Q: What does r2SCAN meta-GGA give for a Zn atom (neighbours O at 1.97, 2.03, 2.06 and 2.16 Å; H at 1.71 Å; nearest metal In at 2.99 Å; 1.71 Å from the defect) at interstitial H (charge -1; as H on metal; nearest metals Zn at 1.7 Å, In at 1.8 Å, Zn at 2.9 Å, In at 3.2 Å and Ga at 3.3 Å) in a-InGaZnO<sub>4</sub> at a low density of 4.75 g/cm³ (remark: such values missed their lab check; a learned potential made the glass; usually not the lowest form at this charge; the sign means little, as η is near 1)?
A: The nuclear quadrupole coupling constant C_Q of ⁶⁷Zn is -14.7 MHz and the electric field gradient asymmetry parameter is 0.98.